Computed values

Calculations on Ge_Ga in HfTaGaC in P-3m1 (1 in 8) with r²SCAN yield a substitution energy of -0.05 eV.
With vdW-DF3-opt1, we obtain for V_Sc^× (site 3 of 3) in Sc5SiS5 in C2/m (44-atom cell, from the pure elements) (remark: doubtful: it includes the strain energy of another functional's geometry) a formation energy of 4.48 eV.